Simulation summary

We ran HISS on a Si dangling bond (backed by three Si, a model of the Pb1 centre) near the interface of SiO2 on Si(001) under 1.5% biaxial tension (1.1 Å into the Si from interface 1, Fermi level at the VBM of Si, against H2 molecules) (remark: one site in one model; not checked against measurements) and found that its formation energy in charge state +1, referenced to the H-passivated site is 1.02 eV, its formation energy in charge state 0, referenced to the H-passivated site is 1.15 eV and its formation energy in charge state -1, referenced to the H-passivated site is 2.50 eV.

When an N dangling bond bonded to three Ga in the SiO2/GaN(1-100) interfacial region (0.9 Å into the GaN from interface 2, Fermi level at the VBM of GaN, against H2 molecules) is calculated with HSE (remark: one site in one model; not checked against measurements), the formation energy in charge state 0, referenced to the H-passivated site is 2.74 eV and the formation energy in charge state -1, referenced to the H-passivated site is 4.20 eV.

When a Si dangling bond (backed by two Si and one O) near the interface of La-doped HfO2/SiO2 on Si(001) (0.4 Å into the Si from interface 4, the lower (001) face of Si against SiO2, Fermi level at the VBM of Si, against H2 molecules) is calculated with HISS (remark: one site in one model; not checked against measurements), the formation energy in charge state +1, referenced to the H-passivated site is 1.07 eV, the formation energy in charge state 0, referenced to the H-passivated site is 1.45 eV and the formation energy in charge state -1, referenced to the H-passivated site is 2.96 eV.

When an N dangling bond (backed by three Ga) near the interface of Si3N4 on the polar faces of GaN (1.0 Å into the GaN from interface 2, the N face, (000-1), of GaN against Si3N4, Fermi level at the VBM of GaN, against H2 molecules) is calculated with HISS (remark: one site in one model; not checked against measurements), the formation energy in charge state 0, referenced to the H-passivated site is 2.62 eV and the formation energy in charge state -1, referenced to the H-passivated site is 4.38 eV.

When an N dangling bond (backed by two Si) near the interface of SiO2 on Si3N4 (model 2) (1.2 Å into the amorphous Si3N4 from interface 2, Fermi level at the VBM of amorphous Si3N4, against H2 molecules) is calculated with r²SCAN (remark: one site in one model; not checked against measurements), the formation energy in charge state +1, referenced to the H-passivated site is 3.24 eV, the formation energy in charge state 0, referenced to the H-passivated site is 2.61 eV and the formation energy in charge state -1, referenced to the H-passivated site is 3.63 eV.

We ran r2SCAN+rVV10 on an O DB with three Hf back bonds near the amorphous HfO2/monolayer WS2 interface (1.9 Å into the amorphous HfO2 from interface 1, Fermi level at the VBM of monolayer WS2, against H2 molecules) (remark: one site in one model; not checked against measurements) and found that its formation energy in charge state -1, referenced to the H-passivated site is 1.89 eV.

We ran r2SCAN+rVV10 on a dangling O bond (O bonded to only one Si) near the amorphous SiO2/single-layer MoS2 interface (1.5 Å into the amorphous SiO2 from interface 1, Fermi level at the VBM of monolayer MoS2, against H2 molecules) (remark: one site in one model; not checked against measurements) and found that its formation energy in charge state -1, referenced to the H-passivated site is 2.79 eV.

When a C dangling bond (backed by three Si, a C adatom on the hollow site) near the interface of SiO2 on the polar faces of 4H-SiC (model 4) (0.4 Å into the amorphous SiO2 from interface 1, the Si face, (0001), of 4H-SiC against SiO2, Fermi level at the VBM of 4H-SiC, against H2 molecules) is calculated with HISS (remark: one site in one model; not checked against measurements), the formation energy in charge state +1, referenced to the H-passivated site is 2.13 eV, the formation energy in charge state 0, referenced to the H-passivated site is 2.43 eV and the formation energy in charge state -1, referenced to the H-passivated site is 4.97 eV.

When a Ge dangling bond (backed by two Ge and one O) near the interface of Al2O3 on Ge(001) (0.2 Å into the Ge from interface 2, the lower (001) face of Ge against Al2O3, Fermi level at the VBM of Ge, against H2 molecules) is calculated with HSE (remark: one site in one model; not checked against measurements), the formation energy in charge state +1, referenced to the H-passivated site is 0.26 eV, the formation energy in charge state 0, referenced to the H-passivated site is 0.62 eV and the formation energy in charge state -1, referenced to the H-passivated site is 0.77 eV.

We ran r²SCAN on the •C≡Si3 defect near the Al2O3/4H-SiC(0001) interface (1.1 Å into the 4H-SiC from interface 2, the C face, (000-1), of 4H-SiC against Al2O3, Fermi level at the VBM of 4H-SiC, against H2 molecules) (remark: one site in one model; not checked against measurements) and found that its formation energy in charge state 0, referenced to the H-passivated site is 1.82 eV and its formation energy in charge state -1, referenced to the H-passivated site is 2.76 eV.

When an As DB (backed by 2 Ga + 1 In) near the Al2O3/In0.5Ga0.5As(110) interface (0.6 Å into the In0.5Ga0.5As from interface 1, the upper (110) face of In0.5Ga0.5As against Al2O3, Fermi level at the VBM of In0.5Ga0.5As, against H2 molecules) is calculated with r²SCAN (remark: one site in one model; the defect moves or rebonds away from this site; not checked against measurements), the formation energy in charge state -1, referenced to the H-passivated site is -0.44 eV.

We ran HSE on a near-interface N dangling bond with mixed back bonds (two Si, one Ga) for Si3N4 on polar-oriented Al0.25Ga0.75N (1.4 Å into the amorphous Si3N4 from interface 1, the metal face, (0001), of Al0.25Ga0.75N against Si3N4, Fermi level at the VBM of Al0.25Ga0.75N, against H2 molecules) (remark: one site in one model; not checked against measurements) and found that its formation energy in charge state 0, referenced to the H-passivated site is 2.70 eV and its formation energy in charge state -1, referenced to the H-passivated site is 3.48 eV.

When a Si dangling bond (backed by two Si and one Ge) near the interface of SiO2 on Si0.75Ge0.25(110) strained to Si (0.9 Å into the Si0.75Ge0.25 from interface 2, Fermi level at the VBM of Si0.75Ge0.25, against H2 molecules) is calculated with r²SCAN (remark: one site in one model; not checked against measurements), the formation energy in charge state +1, referenced to the H-passivated site is 1.22 eV, the formation energy in charge state 0, referenced to the H-passivated site is 1.00 eV and the formation energy in charge state -1, referenced to the H-passivated site is 1.68 eV.

We ran r²SCAN on an Si2=N• dangling bond near the Si3N4/Si(111) interface (depth 0.8 Å in a-Si3N4 from interface 1, Fermi level at the Si valence-band maximum, referenced to H2 molecules) (remark: one site in one model; not checked against measurements) and found that its formation energy in charge state 0, referenced to the H-passivated site is 1.84 eV and its formation energy in charge state -1, referenced to the H-passivated site is 1.96 eV.

We ran HSE on a threefold-coordinated Ge atom with three Ge neighbors close to the interface of Ge(001) with nitrided GeO2 (0.9 Å deep in the Ge from interface 1, EF = Ev(Ge), H2-molecule reservoir) (remark: one site in one model; not checked against measurements) and found that its formation energy in charge state +1, referenced to the H-passivated site is 1.20 eV, its formation energy in charge state 0, referenced to the H-passivated site is 0.76 eV and its formation energy in charge state -1, referenced to the H-passivated site is 0.77 eV.

We ran HSE on a near-interface Ga dangling bond with three N back-bonds at Al2O3/Al0.25Ga0.75N(0001) (in Al0.25Ga0.75N at a distance of 0.8 Å from its Ga-face (0001) interface with Al2O3 (no. 1), Fermi level at the top of the Al0.25Ga0.75N valence band, taking molecular H2 as the reference) (remark: one site in one model; not checked against measurements) and found that its formation energy in charge state +1, referenced to the H-passivated site is -2.04 eV, its formation energy in charge state 0, referenced to the H-passivated site is 0.96 eV and its formation energy in charge state -1, referenced to the H-passivated site is 4.38 eV.

We ran r2SCAN+rVV10 on a near-interface O dangling bond back-bonded to two Al for amorphous Al2O3 on monolayer WSe2 (1.3 Å into the amorphous Al2O3 from interface 1, Fermi level at the VBM of monolayer WSe2, against H2 molecules) (remark: one site in one model; not checked against measurements) and found that its formation energy in charge state -1, referenced to the H-passivated site is 1.53 eV.

When dangling bond on a silicon atom with two Si and one O nearest neighbors, in the vicinity of the interface of the Si(001)/SiO2/Hf0.5Zr0.5O2 stack (0.6 Å into the Si from interface 1, the upper (001) face of Si against SiO2, Fermi level at the VBM of Si, against H2 molecules) is calculated with r²SCAN (remark: one site in one model; not checked against measurements), the formation energy in charge state +1, referenced to the H-passivated site is 1.09 eV, the formation energy in charge state 0, referenced to the H-passivated site is 1.21 eV and the formation energy in charge state -1, referenced to the H-passivated site is 2.28 eV.